Calculated properties

We ran PBEsol on C transport along the coincidence interface of Cu(111) with β-Si3N4(0001) (near-coincidence 9:1 cell, rotated through 0°, Si3N4 layer under -0.3% and -0.3% in-plane strain) (remark: the same calculation in r2SCAN missed its lab check; an idealized interface) and found that its Arrhenius activation energy for diffusion along [-101], including any point-defect formation term is 1.62 eV, its Arrhenius activation energy for diffusion along [1-21], including any point-defect formation term is 1.62 eV, its change in diffusion activation energy from bulk to boundary (direction of lowest activation energy) is 0.42 eV and its activation energy in the easiest direction minus the bulk value, plus the segregation energy is -0.57 eV. When an O atom (bonded to 2 In and 1 Ga; 3.34 Å from the defect) at an O vacancy holding one H (charge +1; as H on metal; the missing O was bonded to 3 In and 1 Ga; nearest metals In at 2.1 Å, In at 2.1 Å, Ga at 2.4 Å, In at 2.6 Å and In at 3.6 Å) in amorphous In-Ga-O with In:Ga = 3:1 is calculated with HSE06 on r2SCAN geometries (remark: such values missed their lab check; a learned potential made the glass), the NQCC C_Q for ¹⁷O is 4.92 MHz. When the gas-phase reaction HfCp2Cl2 + cyclo[OSiH2OSiH2OSiH2] → Hf(OSiH2OSiH2OSiH2(cyclo[CHCHCHCHCH]))CpCl2 (second reactant: a molecular model of a siloxane ring of three Si; surface modeled: silica) is calculated with ωB97M-V//ωB97X-D3(BJ) (remark: not checked against measurements; another of the model's groups binds in the highest saddle, which may lie too low), the activation enthalpy at 298 K relative to the separated reactants on the singlet surface is 146.6 kJ/mol. We ran rev-vdW-DF2 on the band of the C-H stretch of CH3 bonded to two Mo and Pt (the 3rd highest in wavenumber of 3 such; one mode per cell) at the reacting site after the step Pt(MeCp)Me3 → Pt(MeCp)Me2* + Me* on bare Mo(110) (1.1 nm² cell) (remark: not checked against measurements; other bonds also changed, which the equation doesn't show; the product may have lower forms) and found that its infrared band strength per cell for out-of-plane polarisation is 1.0 km/mol.